Calculated properties

gas-phase dissociative ionization e⁻ + LaCl3(NCMe) → LaCl3⁺ + MeCN + 2 e⁻, NCMe: acetonitrile; B2GP-PLYP-D3(BJ)//ωB97X-D3(BJ) (remark: not checked against measurements); thermodynamic energy threshold E_thr at 0 K 11.34 eV
amorphous multicomponent oxide with In, Ga and Zn cations in a mole ratio of 2:1:3, In atom (bonded to 6 O; to 5 O without the defect; 3.23 Å from the defect) at interstitial H (charge +1; as a hydroxyl; nearest metals Zn at 2.4 Å, Zn at 2.4 Å, In at 2.7 Å, In at 2.8 Å and In at 2.8 Å); LAK on r²SCAN geometries (remark: such values missed their lab check, which had only other elements; a learned potential made the glass); quadrupole coupling constant C_Q of ¹¹⁵In 250 MHz
clean (110) surface of molybdenum, tetrakis(dimethylamido)hafnium adsorbed on a full inhibitor layer of acetic acid (bound by AcOH → C2H3O* + O* + ½ H2; 3.9 per nm²), less one molecule per cell,, in-plane cell area 1.54 nm²; optB88-vdW//r²SCAN+rVV10 (remark: not checked against measurements); molecular ΔE_ads (negative for binding) -1.66 eV
hydroxylated α-Al2O3(0001), with 15.3 bridging OH per nm², reaction (O)2AlCl* + H2O → (O)2Al(OH)* + HCl (co-reactant's ligand exchange; following O-H* + AlCl3 → O-AlCl2* + HCl and then O-H* + O-AlCl2* → (O)2AlCl* + HCl; the grafted Al is bonded to two O and one OH of the surface), 1.37 nm² cell; ωB97M-V//r²SCAN+rVV10 (remark: not checked against measurements); E_ads of the unreacted molecule (negative = bound) -0.64 eV; reaction energy ΔE, separated reactants → separated products 0.56 eV; energy of the adsorbed products relative to the separated reactants, before desorption -0.03 eV; E_des of the gaseous product 0.59 eV
hydrogen-terminated silicon (100)-(2×1) with one hydrogen atom at each end of every dimer, band of the Si-Si stretch of Si bonded to three C and Si (mixed with the motion of the slab's own bonds; one mode per cell) at the reacting site after the step Si-H* + SiMe3(NMe2) → Si-SiMe3* + HNMe2, 1.2 nm² per periodic cell; GGA-PBEsol (remark: the product may have lower forms; less sure, as it couples to atoms that were held); ω_harm 424 cm⁻¹
parallel bilayer of GaSe-type AlS on H-MoTe2 in AbA BccB stacking, stacking listed bottom to top, anions in uppercase, layers strained to a common in-plane lattice constant; HSE06 on r²SCAN+rVV10 geometries (remark: not checked against measurements); K-point valence band edge referenced to the upper vacuum level -5.163 eV; projected weight of the highest-energy valence band state on layer 1 from the bottom 100 %; projected weight of the highest-energy valence band state on layer 2 from the bottom 0.00 %; CBM at M vs. vacuum (top surface) -3.962 eV; layer 1 contribution to the CBM (layers counted from the bottom) 2 %; layer 2 contribution to the CBM (layers counted from the bottom) 98 %
elementary step WO(OH)* + * → WO* + OH* on tetragonal WSi2(112) with Si termination; RPBE//rev-vdW-DF2 (remark: this method puts whole depositions too far uphill); reaction energy E_rxn, non-interacting separate adsorbates -0.47 eV
CH3C(CH)NCHC(ads) → CH3C(CH)N(ads) + CHC(ads) on CoSi2(111) with Si termination; r²SCAN+rVV10//rev-vdW-DF2 (remark: not checked against measurements); reaction energy E_rxn, non-interacting separate adsorbates 0.05 eV
substitutional Ta on the Al site at the Σ3 (112)[1-10] symmetric tilt grain boundary of CsCl-type RuAl, area per solute atom of 0.87 nm²; r²SCAN (remark: not checked against measurements; the host has moments that may be an artifact); Rice-Wang ΔW_sep per solute, most favorable free-surface site on either side of the fracture (< 0 embrittling) 0.13 eV; ΔW_sep (solute at its lowest-energy fracture-surface site) 0.02 J/m2; solute segregation energy to the free surface of RuAl, substitutional bulk reference, most favourable site on either fracture surface (negative favours segregation) 0.00 eV
gaseous W(PF3)3⁺, doublet, cation of: tris(trifluorophosphine)tungsten; ωB97X-D3(BJ); minimum center–ligand bond length r(W–P) 2.261 angstrom; longest W(center)–P(ligand) distance 2.287 angstrom; P-W-P bond angle (min.) 84 deg; largest angle subtended at W by two P atoms 92 deg
the reaction SiI3OC(CH3)(CHC(CH3)(O))* → SiI2OC(CH3)(CHC(CH3)(O))* + I* on Ni/Si-terminated NiSi(111); RPBE//rev-vdW-DF2 (remark: not checked against measurements; a lower, chelated state may have been missed); reaction energy E_rxn, non-interacting separate adsorbates -1.62 eV
clean (111) surface of rhodium, aniline adsorbed, at a gas pressure of 10 Pa, in a 0.99 nm² simulation cell; transition-state theory on optB88-vdW//r²SCAN+rVV10 (remark: not checked against measurements; its electronic state is in doubt; r2SCAN+rVV10's magnetism here may be an artefact); log10 θeq of the intact molecule at 250 °C, neglecting reactions 0.0
alpha-quartz SiO2 (P3221), Hf on Si's site next to a vacancy of O, net spin 0 μB at charge 0 and 1 μB at charge -1; HSE (remark: the same atoms are lower as another defect); charge-state transition level (−1/0) referenced to the VBM 7.07 eV; charge-state transition level (−1/0) under the CBM 0.75 eV
amorphous form of InGaZnO4, Zn atom (bonded to 3 O; to 4 O without the defect; 1.99 Å from the defect) at an O vacancy (charge 0; the missing O was bonded to 2 Ga and 1 Zn; nearest metals Ga at 1.6 Å, Ga at 1.6 Å, Zn at 2.0 Å, Zn at 3.8 Å and In at 3.8 Å); r²SCAN (remark: not checked against measurements; a learned potential made the glass; with the core hole its sign may differ); Zn 1s binding energy shift without final-state effects, relative to the Zn average in the defect-free film 1.17 eV; initial-state ΔBE(Zn 1s) vs. the same atom without the defect 0.82 eV
O vacancy near the amorphous HfO2/amorphous In2O3 interface, 0.3 Å into the amorphous In2O3 from interface 2, total charge 0, reaction: the O vacancy + H2 → 2 H on its cations; r²SCAN + harmonic transition-state theory (remark: one path at one site in one model; an end point may not be fully relaxed; only H's modes are counted; no tunnelling; not checked against measurements); kinetic isotope effect on the reverse rate constant, kH/kD, at 125 °C 2.1; kinetic isotope effect on the reverse rate constant, kH/kD, at 400 °C 1.7
decomposition of adsorbed Al(CH3CH(CH2)CH3)Cl2 to adsorbed AlCl2 and CH3CH(CH2)CH3 on aluminum-terminated Al3Ti(110); harmonic transition-state theory on optB88-vdW//rev-vdW-DF2 (remark: the same calculation in rev-vdW-DF2 missed its lab check on barriers; the saddle has no imaginary mode on a rigid slab); log10(kf/s⁻¹) at 200 °C 7.1; log10(kf/s⁻¹) at 300 °C 8.0; log10(kf/s⁻¹) at 400 °C 8.6; log10 of the backward rate constant in site⁻¹ s⁻¹ at 300 °C and unit coverages 10.5; log₁₀ of the surface reaction probability per collision from the gas phase at 300 °C 0.0